[LDA] Zr4C2SbS (space group P-6m2): average DOS within approximately ±0.4 eV of the Fermi level = 0.392 states/eV per atom
[r²SCAN+SOC] Zr5Ir3 (space group P6_3/mcm), substitutional hafnium impurity at the zirconium site (Hf_Zr) (8-fold site), 1 of 20 replaced: average DOS within approximately ±0.4 eV of the Fermi level = 0.818 states/eV per atom
[HISS] HfCuGe2 (space group P4/nmm): average DOS within approximately ±0.4 eV of the Fermi level = 0.284 states/eV per atom
[MS-PBEl] ScZr6N8 (space group Fm-3m), neutral nitrogen-site vacancy (V_N) (5-fold site), 30-atom simulation cell: average DOS within approximately ±0.4 eV of the Fermi level = 0.192 states/eV per atom
[BEEF-vdW] IrCo9 (space group P-6m2): average DOS within approximately ±0.4 eV of the Fermi level = 1.012 states/eV per atom, electron spin polarization in an energy window around EF = -44.72 %, maximum site-projected spin moment = 1.656 μB
[r2SCAN] BaAu3Ga2 (space group P6/mmm) (remark: doubtful): average DOS within approximately ±0.4 eV of the Fermi level = 0.501 states/eV per atom
[r2SCAN] Zr6AuGa (space group Pm-3), Si substituting for Ga, 1 in 4: average DOS within approximately ±0.4 eV of the Fermi level = 0.846 states/eV per atom
[HSE06] Ti10CuSb5 (space group C2), neutral titanium-site vacancy (V_Ti) (6-fold site), 32-atom simulation cell: average DOS within approximately ±0.4 eV of the Fermi level = 0.569 states/eV per atom
[OFR2] Y4P3Se (space group I4/mmm), neutral phosphorus self-interstitial (P_i), 32-atom simulation cell: average DOS within approximately ±0.4 eV of the Fermi level = 0.253 states/eV per atom
[PBEsol] Co3Ni5 (space group Pmm2), neutral nickel-site vacancy (V_Ni) (site 2 of 5), 32-atom simulation cell: average DOS within approximately ±0.4 eV of the Fermi level = 1.199 states/eV per atom, electron spin polarization in an energy window around EF = -64.28 %, net spin magnetization integrated over the cell = 32.1 μB, maximum site-projected spin moment = 1.711 μB
[HSEsol] Hf2IrSi2 (space group C2/m), substitutional zinc impurity at the silicon site (Zn_Si), 1 of 12 replaced: average DOS within approximately ±0.4 eV of the Fermi level = 0.236 states/eV per atom
[MGGAC] Sr2Pd4Zn3Al (space group P-4m2), neutral Zn vacancy (4-fold site), 30-atom cell: average DOS within approximately ±0.4 eV of the Fermi level = 0.364 states/eV per atom
[LDA] IrPt4 (space group I4/m): average DOS within approximately ±0.4 eV of the Fermi level = 1.432 states/eV per atom
[PBEsol] Sr5BiAs2 (space group Fmmm): average DOS within approximately ±0.4 eV of the Fermi level = 0.312 states/eV per atom
[PBEsol] MnFe5Ge3 (space group P-31m), substitutional cobalt impurity at the manganese site (Co_Mn) (8-fold site), 1 of 4 replaced (remark: doubtful): average DOS within approximately ±0.4 eV of the Fermi level = 0.826 states/eV per atom, electron spin polarization in an energy window around EF = 19.90 %, net spin magnetization integrated over the cell = 23.41 μB, maximum site-projected spin moment = 2.606 μB
[HSEsol] YScRuAg (space group P4mm): average DOS within approximately ±0.4 eV of the Fermi level = 0.433 states/eV per atom